Calculated properties

Task: estimate the PBEsol on HSE06 geometries result for Ge on Si's site next to a vacancy of Si in diamond cubic Si in Fd-3m (charge +1, spin 1/2, about Cs symmetry, nucleus: Ge with 3 Si at 2.40 to 2.44 Å, part of the defect, 3.78 Å from the atom with the most spin) (remark: sensitive to the k-mesh; the isotropic part lacks core polarization).
Answer: isotropic ⁷³Ge hyperfine coupling a -46.1 MHz and axial ⁷³Ge hyperfine coupling b (A∥ = a + 2b) -3.42 MHz

Task: estimate the r2SCAN on HSE06 geometries result for a germanium vacancy (VGe) in zinc-blende SiGe (an ordered alloy, charge -2, spin 1, about D2d symmetry, nucleus: Ge with 4 Si at 2.40 to 2.41 Å, 6.26 Å from the atom with the most spin, mean of 8 alike) (remark: a lower, rearranged state exists; the state is in doubt; the isotropic part lacks core polarization).
Answer: isotropic ⁷³Ge hyperfine coupling a -0.98 MHz and axial ⁷³Ge hyperfine coupling b (A∥ = a + 2b) -0.18 MHz

Q: What does PBEsol on HSE06 geometries give for nitrogen at a substitutional site (NGe) in alpha-germanium (at the measured lattice, charge 0, spin 1/2, about C3v symmetry, nucleus: Ge with 1 N at 2.10 Å and 3 Ge at 2.50 Å, 3.44 Å from the atom with the most spin) (remark: probably depends on the cell's size; sensitive to the k-mesh; rough, as it's sensitive to the k-mesh; the isotropic part lacks core polarization)?
A: The isotropic ⁷³Ge hyperfine coupling a is 0.74 MHz and the axial ⁷³Ge hyperfine coupling b (A∥ = a + 2b) is -1.70 MHz.

Task: estimate the PBEsol on HSE06 geometries result for a germanium vacancy (VGe) in quartz-type germania (charge -1, spin 1/2, about C1 symmetry, nucleus: Ge with 4 O at 1.74 to 1.77 Å, 1.77 Å from the atom with the most spin) (remark: this charge is never the stable one; another electronic state than HSE06's; the isotropic part lacks core polarization).
Answer: isotropic ⁷³Ge hyperfine coupling a 25.1 MHz and axial ⁷³Ge hyperfine coupling b (A∥ = a + 2b) 0.11 MHz

Task: estimate the HSE06 result for the vacancy–germanium complex (VN–GeSi) in β-silicon nitride (charge 0, spin 1/2, on the N site with 3 Si at a mean 1.73 Å, about Cs symmetry, nucleus: Ge with 3 N at 1.90 to 1.95 Å, part of the defect, 2.71 Å from the atom with the most spin) (remark: the isotropic part lacks core polarization).
Answer: isotropic ⁷³Ge hyperfine coupling a 81.8 MHz and axial ⁷³Ge hyperfine coupling b (A∥ = a + 2b) -5.54 MHz

Task: estimate the HSE06 result for a substitutional germanium impurity at the nitrogen site (GeN) in wurtzite aluminum nitride in P6$_3$mc (charge +1, spin 1, about Cs symmetry, nucleus: Ge with 4 Al at 2.28 to 2.42 Å, part of the defect and with the most spin) (remark: the isotropic part lacks core polarization).
Answer: isotropic ⁷³Ge hyperfine coupling a 9.12 MHz and axial ⁷³Ge hyperfine coupling b (A∥ = a + 2b) 16.4 MHz

Task: estimate the HSE06 result for a substitutional germanium impurity at the nitrogen site (GeN) in wurtzite gallium(III) nitride in P6$_3$mc (charge 0, spin 1/2, about C1 symmetry, nucleus: Ge with 4 Ga at 2.24 to 2.33 Å, part of the defect and with the most spin) (remark: the isotropic part lacks core polarization).
Answer: isotropic ⁷³Ge hyperfine coupling a 11.1 MHz and axial ⁷³Ge hyperfine coupling b (A∥ = a + 2b) -27.4 MHz

Q: What does PBEsol on HSE06 geometries give for the germanium–carbon complex (GeSi–CO) in α-quartz silicon dioxide in P3$_2$21 (charge 0, spin 1, about C1 symmetry, nucleus: Ge with 3 O at 1.73 to 1.74 Å and 1 C at 1.85 Å, part of the defect, 1.85 Å from the atom with the most spin) (remark: the isotropic part lacks core polarization)?
A: The isotropic ⁷³Ge hyperfine coupling a is 12.6 MHz and the axial ⁷³Ge hyperfine coupling b (A∥ = a + 2b) is 0.83 MHz.